compound, system, method, remark, log10 of the zero-point-corrected reverse rate per second (at 125 °C), log10 of the zero-point-corrected reverse rate per second (at 400 °C)
As dangling-bond defect (Ga2In back-bonded) in the near-interface region of the Al₂O₃/In₀.₅Ga₀.₅As(110) stack, "1.1 Å into the In0.5Ga0.5As from interface 2, the lower (110) face of In0.5Ga0.5As against Al2O3, total charge -1, reaction: As-H + H in a bond of the channel → bare As + H2", r2SCAN + transition-state theory with a kT/h prefactor, one path at one site in one model; the products have a lower arrangement; not checked against measurements, -3.4, 3.5